- intermetallic Ni₃Ga₇ (space group Im3̄m, No. 229), Pd substituting for Ni, 1 of 12 replaced: DFT-HSE06 substitutional energy -0.49 eV
- orthorhombic calcium zirconate, Er substituting for Ca, 1 of 8 replaced: SevenNet-0+D3(BJ) (machine-learned potential) substitutional energy -0.40 eV
- wurtzite-stannite copper cadmium germanium sulfide, Au substituting for Cd, 1 of 4 replaced: DFT-HSE06 (remark: doubtful: it includes the strain energy of another functional's geometry) substitutional energy 2.40 eV
- Ba2CdWO6 (space group I4/m), Sr substituting for Ba, 1 in 6: DFT-r2SCAN substitutional energy 0.28 eV
- alpha-germanium nitride, Na substituting for Ge (site 2 of 2), 1 of 12 replaced: DFT-HSE06 substitutional energy 6.86 eV
- Ti2NbMo3N6 (space group R3), B substituting for N (site 1 of 2), 1 in 24: DFT-r2SCAN substitutional energy 2.13 eV
- CdO (space group R3m), N substituting for O (site 1 of 3), 1 in 12: DFT-PBEsol substitutional energy 4.18 eV
- Co₂AlSi₂ (cobalt aluminum silicide) (space group P3̄m1, No. 164), Ir substituting for Al, 1 of 6 replaced: MS-PBEl (remark: doubtful: it includes the strain energy of another functional's geometry) substitutional energy 2.14 eV
- intermetallic Zr₃In₂Al (space group P4/mmm, No. 123), Zn substituting for Al, 1 of 4 replaced: PET-OMat-S (machine-learned potential) substitutional energy 0.45 eV
- intermetallic TiCoAl (space group I4mm, No. 107), Zr substituting for Ti, 1 of 9 replaced: DFT (LDA) (remark: doubtful: it includes the strain energy of another functional's geometry) substitutional energy 0.34 eV
- monoclinic double perovskite HfLa₂MgO₆, N substituting for O (site 1 of 3), 1 of 24 replaced: vdW-DF (remark: doubtful: it includes the strain energy of another functional's geometry) substitutional energy 5.27 eV
- TiLi₂TeO₆ (space group R3, No. 146), Zn substituting for Li (3-fold site), 1 of 8 replaced: SevenNet-l3i5+D3(BJ) (machine-learned potential) substitutional energy 1.70 eV
- BaH₅O₃Br (space group P4/nmm, No. 129), S substituting for Br, 1 of 4 replaced: rVV10 substitutional energy 2.82 eV
- Rb2NbCl6 (space group Fm-3m), Br substituting for Cl, 1 in 24: SOGGA (remark: doubtful: it includes the strain energy of another functional's geometry) substitutional energy 0.36 eV
- intermetallic SrMgCu₂Ga₂ (space group C2/m, No. 12), In substituting for Mg, 1 of 4 replaced: DFT-PBEsol substitutional energy 0.49 eV
- NiC4N2H8O4 (space group C2/m), F substituting for O, 1 in 8: SCAN+rVV10 (remark: doubtful: it includes the strain energy of another functional's geometry) substitutional energy 1.20 eV
- InAlS₂ (indium aluminum sulfide) (space group C2/m, No. 12), N substituting for S (2-fold site), 1 of 16 replaced: r²SCAN+SOC (remark: doubtful: it includes the strain energy of another functional's geometry) substitutional energy 1.76 eV
- In₄Se₃S (space group P6₃mc, No. 186), Cl substituting for S, 1 of 6 replaced: r²SCAN+D3(BJ) substitutional energy 0.89 eV
- intermetallic Y₂Au₄ZnGa₃ (space group C222, No. 21), Pd substituting for Au (site 2 of 3), 1 of 12 replaced: PET-OMat-S (machine-learned potential) substitutional energy -0.50 eV
- intermetallic MgLa₂Pt₃Zn₄ (space group C222, No. 21), Hg substituting for Zn (site 1 of 3), 1 of 12 replaced: PET-MAD-S 1.6 (machine-learned potential) substitutional energy 0.62 eV
- VRuCoSi₃ (vanadium ruthenium cobalt silicide) (space group R3m, No. 160), Pd substituting for Ru, 1 of 4 replaced: PET-OMAD-S (machine-learned potential) substitutional energy -0.03 eV
- Hf₃Ta₄NbC₈ (hafnium tantalum niobium carbide) (space group Cm, No. 8), O substituting for C (site 2 of 8), 1 of 24 replaced: DFT (LDA) (remark: doubtful: it includes the strain energy of another functional's geometry) substitutional energy -4.25 eV
- Sc4BiTe3 (space group I4/mmm), Pb substituting for Bi, 1 in 4: DFT-r2SCAN substitutional energy 0.30 eV
- intermetallic TaPd₇ (space group C2/m, No. 12), Li substituting for Pd (next to 8 Pd and 4 Ta), 1 of 28 replaced: DFT-PBEsol (remark: doubtful) substitutional energy 0.41 eV